Calculations on a Fe$_{Pt}$ center in PtRb$_{2}$Te$_{2}$ (C2/m, No. 12) (sublattice concentration 1/7) with DFT-r2SCAN yield an energy of substitution of 1.4 eV.

With r²SCAN+D3(BJ), we obtain for CuTaTi (P4/nmm, No. 129) an atomic volume of 15 Å³ per atom.

With DFT-r2SCAN, we obtain for a Mn$_{Cu}$ center (site 1 of 3) in AlGa$_{3}$Cu$_{4}$Sc$_{2}$ (P$\bar{4}$m2, No. 115) (sublattice concentration 1/16) a density of electronic states g(E) within roughly 0.4 eV on either side of the Fermi level of 0.478 states/eV per atom, a near-E$_{F}$ spin polarization of 1.71 %, a net magnetic moment of the simulation cell (spin only) of 3.825 μB and a highest spin magnetic moment among all atomic sites of 3.814 μB.

Calculations on a Cu$_{Ni}$ center (site 1 of 2) in Al$_{4}$Ni$_{3}$Rh (P4/mmm, No. 123) (sublattice concentration 1/12) with N12 yield a density of electronic states g(E) within roughly 0.4 eV on either side of the Fermi level of 0.434 states/eV per atom.